Computed values

According to SCAN+rVV10, titanium tritelluride (P4/mmm, tetragonal) has a DOS within ~0.2 eV of E_F of 0.457 states/eV per atom, an avg. Fermi velocity v_F of 8.363 10⁵ m/s, a spin polarisation in the vicinity of the Fermi level of 43.73 % and a maximum local spin moment of 1.650 Bohr magnetons.

According to rev-vdW-DF2, CLiNO (R3̄, rhombohedral) (remark: doubtful) has a conduction-band effective mass of 3.79 mₑ.